L12 PtFe3 (space group Pm-3m), (111) surface, 8.6 Å film by MEAM (force field) → surface energy 2.32 J m⁻²
C1 Sc2 Se1 (space group R3̄m), (112̄0) surface plane, 5.3 Å thin film by DFT (PBE) → surface energy 1.63 J m⁻²
Ge3 Nb1 Si3 Ta2 (space group C2), (001) surface plane, 13.3 Å thin film by DFT (PBE) (remark: doubtful: it includes the strain energy of another functional's geometry) → surface energy 1.98 J m⁻²
Ir1 Si2 Ti1 (space group Pmn2₁), (100) surface plane, 3.9 Å thin film by PET-OMat-S (machine-learned potential) → surface energy 1.43 J m⁻²
Al2 P1 Sb1 (space group R3m), (112̄0) surface plane, 8.2 Å thin film by PBE+D2 (remark: doubtful: it includes the strain energy of another functional's geometry) → surface energy 0.72 J m⁻²
rutile tin dioxide, (001) surface plane, 8.0 Å thin film by DFT-LDA → surface energy 2.30 J m⁻²
Al1 Pd1 Zn1 (space group F4̄3m), (110) surface plane, 10.4 Å thin film by DFT (PBEsol) → surface energy 1.20 J m⁻²
Co2 Si2 Zr1 (space group I4/mmm), (100) surface plane, 3.7 Å thin film by DFT (PBE) → surface energy 2.51 J m⁻²
Ag1 Bi1 In1 (space group Imm2), (010) surface plane, 8.4 Å thin film by DFT (PBEsol) → surface energy 0.30 J m⁻²
Ga3 Ru1 (space group P4₂/mnm), (100) surface plane, 16.0 Å thin film by PET-OMat-S (machine-learned potential) → surface energy 1.75 J m⁻²
MgSiO3 (space group C2/m), (100) surface, 18.9 Å film by DFT (PBE) → surface energy 0.12 J m⁻²
As1 Ga1 In2 Sb2 (space group P3m1), (112̄0) surface plane, 8.8 Å thin film by DFT (r2SCAN) → surface energy 0.46 J m⁻²